Al₆Pt₄RhIr (space group I4/mmm, #139)
functional: r2SCAN
remark: without LO-TO splitting
highest Γ-point phonon frequency: 367 cm-1